MnP-type PtGe (Pnma); r2SCAN; longest distance from Pt to its first shell of neighbours 3.006 Å
ZrSc2Pt3Pd3In3 (Imm2), +2% biaxial strain in the (100) plane; r2SCAN; longest distance from Pt to its first shell of neighbours 2.920 Å; strain normal to the (100) plane -1.963 %
HfTa2Pt2S10 (C2/m), +1.5% biaxial strain in the (100) plane; r2SCAN+D3(BJ); longest distance from Pt to its first shell of neighbours 2.413 Å; strain normal to the (100) plane -0.962 %
MoPt3 (Pmmn), -0.8% biaxial strain in the (100) plane; r2SCAN; longest distance from Pt to its first shell of neighbours 2.821 Å; strain normal to the (100) plane 0.656 %
RhPt5 (C2/m), +1.2% uniaxial strain along [100]; r2SCAN; longest distance from Pt to its first shell of neighbours 2.817 Å; mean transverse strain -0.455 %
Ta6NiPt3 (Amm2), +0.75% biaxial strain in the (100) plane; PBEsol; longest distance from Pt to its first shell of neighbours 3.291 Å; strain normal to the (100) plane -0.637 %
CoPt3 (C2/m), +3.6% biaxial strain in the (001) plane; r2SCAN; longest distance from Pt to its first shell of neighbours 2.895 Å; strain normal to the (001) plane -3.495 %
CoPtCu10 (C2/m), at 3 GPa; r2SCAN; longest distance from Pt to its first shell of neighbours 2.580 Å; change in volume -1.672 %
orthorhombic PtSi (Pnma), +1.5% biaxial strain in the (100) plane; PBEsol; longest distance from Pt to its first shell of neighbours 2.945 Å; strain normal to the (100) plane -1.365 %
TaVPt6 (Cmmm); r2SCAN; longest distance from Pt to its first shell of neighbours 2.797 Å
PtBiTe (Pmn2_1); r2SCAN; longest distance from Pt to its first shell of neighbours 2.794 Å
WCoPt (Imm2), +2% uniaxial strain along [010]; r2SCAN; longest distance from Pt to its first shell of neighbours 2.722 Å; mean transverse strain -0.773 %
Pt3TeS5 (Cm), +1.5% uniaxial strain along [010]; r2SCAN+D3(BJ); longest distance from Pt to its first shell of neighbours 2.633 Å; mean transverse strain -0.838 %
Pt2SSe3 (Cm), at 2 GPa; r2SCAN+D3(BJ); longest distance from Pt to its first shell of neighbours 2.516 Å; change in volume -5.812 %
Na2PtSe2 (Cmc2_1), +2.4% uniaxial strain along [010]; HSE06; longest distance from Pt to its first shell of neighbours 2.472 Å; mean transverse strain -0.741 %
TaNbPt2Pd8 (C2/m), +3% uniaxial strain along [100]; r2SCAN; longest distance from Pt to its first shell of neighbours 2.824 Å; mean transverse strain -1.080 %
VCrPt4 (Pmmm), +1.5% uniaxial strain along [010]; r2SCAN (remark: doubtful); longest distance from Pt to its first shell of neighbours 2.827 Å; mean transverse strain -0.571 %
PtPd2 (Cmcm), -1.5% uniaxial strain along [001]; r2SCAN; longest distance from Pt to its first shell of neighbours 2.824 Å; mean transverse strain 0.691 %
TaPt5 (C2/m), -3% biaxial strain in the (001) plane; r2SCAN; longest distance from Pt to its first shell of neighbours 2.964 Å; strain normal to the (001) plane 4.056 %
PtNiGeSi (Pmm2); r2SCAN; longest distance from Pt to its first shell of neighbours 2.865 Å
B19 VPt, +4.5% uniaxial strain along [001]; r2SCAN; longest distance from Pt to its first shell of neighbours 2.904 Å; mean transverse strain -1.080 %
PtAu5 (C2/m), at 12 GPa; r2SCAN; longest distance from Pt to its first shell of neighbours 2.859 Å; change in volume -5.833 %
TaPt2 (Cmcm), -1.5% uniaxial strain along [100]; PBEsol; longest distance from Pt to its first shell of neighbours 3.129 Å; mean transverse strain 0.452 %